DFT results

With transition-state theory on r2SCAN+rVV10, we obtain for the reaction O-H* + Ru(tmm)(CO)3 → O-Ru(CO)3(tmm·H)* (Ru(tmm)(CO)3 = tricarbonyl(trimethylenemethane)ruthenium) at a full inhibitor layer of trimethoxy(propyl)silane (bound by Si(nPr)(OMe)3 + H* → SiC5H13O2* + CH4O; 1.8 per nm²), less one molecule per cell, on TiN(111) surface with a full O monolayer at bulk-continuation N sites, one in three O present as O-H (1.62 nm² cell, gas at 10 Pa) (remark: not checked against measurements; from a constrained structure, not a true saddle; with estimated vibrations) an Arrhenius activation energy referenced to the adsorbed state at 250 °C of 0.39 eV, a log10(ν / s⁻¹) of the reaction out of the adsorbed state at 250 °C of 13.3, a log10 of the forward rate constant from the adsorbed state (s⁻¹) at 250 °C of 9.5, a log10 of the rate constant of the reverse reaction in s⁻¹ at 250 °C of 10.8 and a log10(forward TOF / s⁻¹) at 250 °C, without the back reaction of 3.0.

Calculations on the reaction nPrCOOH → C4H7O2* + H* (by C-H scission; nPrCOOH = butanoic acid) on bare W(110) (1.13 nm² cell, gas at 10 Pa) with transition-state theory on r2SCAN+rVV10 (remark: this method missed its lab check on sticking probabilities; the adsorbed molecule has a nearly broken bond) yield an Arrhenius activation energy referenced to the adsorbed state at 250 °C of 0.47 eV, a log10(ν / s⁻¹) of the reaction out of the adsorbed state at 250 °C of 13.4 and a log10 of the forward rate constant from the adsorbed state (s⁻¹) at 250 °C of 8.8.

With transition-state theory on ωB97M-V//r2SCAN+rVV10, we obtain for the reaction OH* + H2 → H* + H2O on amorphous MoO₃, OH coverage 4.1 nm⁻² (native MoOx model) (1.46 nm² cell, gas at 10 Pa) (remark: r2SCAN+rVV10 missed its lab check on barriers; a higher saddle may lie on the way; a lower path may exist; one patch of a glass that a learned potential made) an Arrhenius activation energy referenced to the adsorbed state at 250 °C of 1.55 eV, a log10 of the forward rate constant from the adsorbed state (s⁻¹) at 250 °C of -3.9, a log10 of the rate constant of the reverse reaction in s⁻¹ at 250 °C of 11.0 and a log10 of the probability of reaction per gas-surface collision at 250 °C of -18.6.

With transition-state theory on r2SCAN+rVV10, we obtain for the reaction N-H* + HfCp(NMe2)3 → N-Hf(C5H5)(NMe2)2* + HNMe2 (HfCp(NMe2)3 = (cyclopentadienyl)tris(dimethylamido)hafnium) at a full inhibitor layer of acetic acid (bound by AcOH + NH2* → C2H3O2* + NH3; 4.3 per nm²) on amorphous Si₃N₄ film surface with NH₂ and NH site densities of 4.3 and 4.3 nm⁻², respectively (1.16 nm² cell, gas at 10 Pa) (remark: not checked against measurements; from a constrained structure, not a true saddle; its edge-sharing tetrahedra may be unusually reactive; one patch of a glass that a learned potential made; the slab has a lower form; with estimated vibrations) an Arrhenius activation energy referenced to the adsorbed state at 250 °C of 1.96 eV, a log10(ν / s⁻¹) of the reaction out of the adsorbed state at 250 °C of 11.0, a log10 of the forward rate constant from the adsorbed state (s⁻¹) at 250 °C of -7.9 and a log10 of the probability of reaction per gas-surface collision at 250 °C of -21.6.

With transition-state theory on rev-vdW-DF2//r2SCAN+rVV10, we obtain for the reaction [C2H2N3]* + HfCp(NMe2)3 → NMe2* + [C2H2N3]Hf(C5H5)(NMe2)2 (HfCp(NMe2)3 = (cyclopentadienyl)tris(dimethylamido)hafnium) at a full inhibitor layer of 1,2,4-triazole (bound by triazole + OH* → C2H2N3* + H2O; 3.4 per nm²) on amorphous SiO2 with 4.1 OH per nm² (1.45 nm² cell, gas at 10 Pa) (remark: not checked against measurements; a higher saddle may lie on the way; an unconfirmed saddle; one patch of a glass that a learned potential made; the slab has a lower form; with estimated vibrations) an Arrhenius activation energy referenced to the adsorbed state at 250 °C of 0.41 eV, a log10 of the forward rate constant from the adsorbed state (s⁻¹) at 250 °C of 7.2 and a log10 of the probability of reaction per gas-surface collision at 250 °C of -5.4.

Calculations on the reaction Ru(PhEt)(Et-chd) → Ru(PhEt)* + Et-chd* (Ru(PhEt)(Et-chd) = (1-ethyl-1,4-cyclohexadiene)(ethylbenzene)ruthenium) at a full inhibitor layer of (dimethylamino)trimethylsilane (bound by SiMe3(NMe2) → SiC5H14N* + ½ H2; 1.9 per nm²) on bare (0001) face of ruthenium (1.57 nm² cell, gas at 10 Pa) with transition-state theory on optB88-vdW//r2SCAN+rVV10 (remark: not checked against measurements; from a constrained structure, not a true saddle; the inhibitors move aside, over an unknown barrier; with estimated vibrations) yield an Arrhenius activation energy referenced to the adsorbed state at 250 °C of 2.49 eV, a log10 of the forward rate constant from the adsorbed state (s⁻¹) at 250 °C of -9.0 and a log10 of the probability of reaction per gas-surface collision at 250 °C of -22.5.

Calculations on the reaction Hf(NMe2)4 → C8H23HfN4* + H* (by C-H scission; Hf(NMe2)4 = tetrakis(dimethylamido)hafnium) at a full inhibitor layer of 1,2,4-triazole (bound by triazole → C2H2N3* + ½ H2; 5.4 per nm²) on bare (111) face of copper (1.48 nm² cell, gas at 10 Pa) with transition-state theory on rev-vdW-DF2//r2SCAN+rVV10 (remark: not checked against measurements; the inhibitors move aside, over an unknown barrier; with estimated vibrations) yield an Arrhenius activation energy referenced to the adsorbed state at 250 °C of 1.36 eV, a log10 of the forward rate constant from the adsorbed state (s⁻¹) at 250 °C of 0.0, a log10 of the rate constant of the reverse reaction in s⁻¹ at 250 °C of 0.0 and a log10 of the probability of reaction per gas-surface collision at 250 °C of -6.2.

With transition-state theory on HSE06-D3(BJ)//r2SCAN+rVV10, we obtain for the reaction [C6H6N]* + WF6 → F* + [C6H6N]WF5 at a full inhibitor layer of aniline (bound by aniline + OH* → C6H6N* + H2O; 4.5 per nm²) on amorphous Al2O3 with 7.2 OH per nm² (1.11 nm² cell, gas at 10 Pa) (remark: not checked against measurements; from a constrained structure, not a true saddle; one patch of a glass that a learned potential made; the slab has a lower form; the top may be a constrained point on the way into the layer; with estimated vibrations) an Arrhenius activation energy referenced to the adsorbed state at 400 °C of 1.73 eV, a log10 of the forward rate constant from the adsorbed state (s⁻¹) at 400 °C of -1.9 and a log10 of the probability of reaction per gas-surface collision at 400 °C of -16.4.

With transition-state theory on optB88-vdW//r2SCAN+rVV10, we obtain for the reaction [C2H5O]* + Mo(CO)6 → [C2H5O]Mo(CO)5* + CO at a full inhibitor layer of ethanol (bound by EtOH → C2H5O* + ½ H2; 5.9 per nm²) on bare Mo(110) (1.54 nm² cell, gas at 10 Pa) (remark: not checked against measurements; from a constrained structure, not a true saddle; the top may be a constrained point on the way into the layer; with estimated vibrations) an Arrhenius activation energy referenced to the adsorbed state at 250 °C of 2.03 eV, a log10 of the forward rate constant from the adsorbed state (s⁻¹) at 250 °C of -10.2, a log10 of the rate constant of the reverse reaction in s⁻¹ at 250 °C of -6.7 and a log10 of the probability of reaction per gas-surface collision at 250 °C of -22.2.

With transition-state theory on optB88-vdW//r2SCAN+rVV10, we obtain for the reaction Hf(NO3)4 → Hf(NO3)3* + NO3* on amorphous HfO2 with 6.7 OH per nm² (1.19 nm² cell, gas at 10 Pa) (remark: r2SCAN+rVV10 missed its lab check on sticking probabilities; a higher saddle may lie on the way; a lower, reacted state exists; one patch of a glass that a learned potential made) an Arrhenius activation energy referenced to the adsorbed state at 250 °C of 0.30 eV, a log10 of the forward rate constant from the adsorbed state (s⁻¹) at 250 °C of 10.9, a log10 of the rate constant of the reverse reaction in s⁻¹ at 250 °C of 8.1 and a log10(forward TOF / s⁻¹) at 250 °C, without the back reaction of 4.0.

With transition-state theory on HSE06-D3(BJ)//r2SCAN+rVV10, we obtain for the reaction Ru(tmm)(CO)3 → Ru(tmm)(CO)2* + CO (Ru(tmm)(CO)3 = tricarbonyl(trimethylenemethane)ruthenium) at a full inhibitor layer of aniline (bound by aniline + OH* → C6H6N* + H2O; 2.3 per nm²), less one molecule per cell, on hydroxylated monoclinic ZrO₂(1̄11) with 4.5 bridging OH nm⁻² (1.33 nm² cell, gas at 10 Pa) (remark: not checked against measurements; an unconfirmed saddle; with estimated vibrations) an Arrhenius activation energy referenced to the adsorbed state at 250 °C of 1.90 eV, a log10 of the forward rate constant from the adsorbed state (s⁻¹) at 250 °C of -5.2, a log10 of the rate constant of the reverse reaction in s⁻¹ at 250 °C of 7.5 and a log10 of the probability of reaction per gas-surface collision at 250 °C of -11.9.